{"formula": "intermetallic V3Cu2(001)", "sg": "I4/mmm", "case": "film 6.9 angstroms in thickness", "xc": "PET-OMat-S (machine-learned potential)", "surface formation energy [J/m²]": 1.94}
{"formula": "intermetallic La3Ag2Zn(110)", "sg": "P4/mmm", "case": "film 5.3 angstroms in thickness", "xc": "WC", "remark": "doubtful: it includes the strain energy of another functional's geometry", "surface formation energy [J/m²]": 1.08}
{"formula": "intermetallic Ta2Ni3(100)", "sg": "P4/nmm", "case": "film 9.4 angstroms in thickness", "xc": "r2SCAN+SOC", "remark": "doubtful: it includes the strain energy of another functional's geometry", "surface formation energy [J/m²]": 3.14}
{"formula": "Y2RhSi2 (yttrium rhodium silicide)", "sg": "C2/m", "case": "(010) surface, film 4.2 angstroms in thickness", "xc": "PET-MAD-S 1.6 (machine-learned potential)", "surface formation energy [J/m²]": 1.71}
{"formula": "ScSe2 (scandium selenide)", "sg": "C2/m", "case": "(001) surface, film 5.2 angstroms in thickness", "xc": "PET-OMat-S (machine-learned potential)", "surface formation energy [J/m²]": 0.16}
{"formula": "intermetallic TaPt(110)", "sg": "Cmcm", "case": "film 10.8 angstroms in thickness", "xc": "DFT (PBEsol)", "surface formation energy [J/m²]": 2.42}
{"formula": "Mg8Au3Bi2", "sg": "Cmmm", "case": "(010) surface, 7.3 Å film", "xc": "DFT (r2SCAN)", "surface formation energy [J/m²]": 0.61}
{"formula": "MgCu2Se2 (magnesium copper selenide)", "sg": "R-3m", "case": "(11-20) surface, film 11.7 angstroms in thickness", "xc": "optB86b-vdW", "remark": "doubtful: it includes the strain energy of another functional's geometry", "surface formation energy [J/m²]": 0.64}
{"formula": "IrPdGe2 (iridium palladium germanide)", "sg": "Pmn2_1", "case": "(100) surface, film 3.6 angstroms in thickness", "xc": "DFT (PBEsol)", "surface formation energy [J/m²]": 1.27}
{"formula": "Ru3Ir2Ni", "sg": "P3m1", "case": "(11-20) surface, 6.7 Å film", "xc": "hybrid DFT (HSE06)", "remark": "doubtful: it includes the strain energy of another functional's geometry", "surface formation energy [J/m²]": 3.36}
{"formula": "Ag5Cu3", "sg": "C2/m", "case": "(100) surface, 13.5 Å film", "xc": "SevenNet-l3i5 (machine-learned potential)", "surface formation energy [J/m²]": 0.96}
{"formula": "ordered In0.5Ga1.5NAs(11-20)", "sg": "P3m1", "case": "film 5.4 angstroms in thickness", "xc": "DFT (r2SCAN)", "remark": "doubtful: the cells may differ in a second way, such as a distortion that only some of them made, so their differences needn't come from the stated change", "surface formation energy [J/m²]": 0.23}
{"formula": "Sr2NiGe (strontium nickel germanide)", "sg": "R3m", "case": "(11-20) surface, film 8.4 angstroms in thickness", "xc": "DFT (r2SCAN)", "surface formation energy [J/m²]": 0.71}
{"formula": "intermetallic MnAu2Ag6(001)", "sg": "C2/m", "case": "film 6.0 angstroms in thickness", "xc": "SevenNet-l3i5 (machine-learned potential)", "surface formation energy [J/m²]": 0.78}
{"formula": "LiAlSe2", "sg": "I-42d", "case": "(110) surface, 10.3 Å film", "xc": "DFT (r2SCAN)", "surface formation energy [J/m²]": 0.55}
{"formula": "LaPdGeP", "sg": "P4/nmm", "case": "(100) surface, 12.5 Å film", "xc": "DFT (PBEsol)", "surface formation energy [J/m²]": 1.26}